DFT results

At the GGA-PBEsol level, H4 I2 Rb2 S1 Se1 (Pmm2) shows a formation enthalpy of -0.70 eV/atom. According to r²SCAN, hafnium digermanide (Fddd) has a calculated density of 10.19 g/cm^3, a mean nearest-neighbor separation of 2.709 Å, a unit cell dimension a of 5.213 Å, a unit cell dimension b of 8.912 Å, a length of lattice vector c of 9.082 Å and a mean bond length between the Hf site and its 10 nearest neighbours of 2.889 Å. According to r²SCAN, ordered Na0.25Li1.75O (Imm2) has a cell volume per atom of 10.1 Å³ per atom. According to r²SCAN, Pt1 Ta1 (P4/nmm) has a cell volume per atom of 16.7 Å³ per atom. According to r²SCAN, Br1 Cd1 Cl5 K1 Sb1 (P1) has a calculated density of 3.083 g/cm^3, a mean nearest-neighbor separation of 2.715 Å, a unit cell dimension a of 6.867 Å, a unit cell dimension b of 6.881 Å, a length of lattice vector c of 6.955 Å and a mean Cl–neighbor distance (2 nearest neighbors) of 2.660 Å. According to HSE06, Hf3TiP4 (P3m1) (at 7.5 GPa) has an electronic density of states near the Fermi level (within about 0.2 eV) of 0.194 states/eV per atom. At the HISS level, ordered Co2Si0.5Ge0.5 (P4/mmm) shows a calculated band gap of 0.00 eV. According to r2SCAN+D3(BJ)-ATM, W5Ta4 (C2/m) (on the lattice of W5Mo4) has an electronic density of states near the Fermi level (within about 0.2 eV) of 0.506 states/eV per atom. At the HSE06 level, Ga2 Ir1 Sc1 (Cmcm) (at 4.5 GPa) shows a cell volume per atom of 16.3 Å³ per atom. According to GGA-PBEsol, K3Cd2Cl7 (I4/mmm) has a mean high-frequency relative permittivity of 3.026, a polarization-averaged long-wavelength refractive index of 1.740 and a Δn (n_e − n_o) of -0.026. According to LAK, W2Al (I4/mcm) has an electronic density of states near the Fermi level (within about 0.4 eV) of 0.524 states/eV per atom. According to r²SCAN, TiRhCuGa (F-43m) (+1.2% biaxial strain in the (111) plane) has a cell volume per atom of 14.0 Å³ per atom. At the M06-SX level, rock-salt indium(III) phosphide shows a calculated band gap of 0.00 eV. Measurements on InP (phase not stated) find a band gap of 1.35 eV (direct, approximate). According to HSE06, HfTiOS (P-3m1) has a calculated band gap of 0.00 eV. According to PET-MAD-S 1.6 (machine-learned potential), ordered Cd0.25Zn0.75Se (P3m1) has a cell volume per atom of 24.2 Å³ per atom. At the HSE06 level, NbIrCo2 (P4/mmm) (+1.6% biaxial strain in the (110) plane) shows a cell volume per atom of 13.0 Å³ per atom.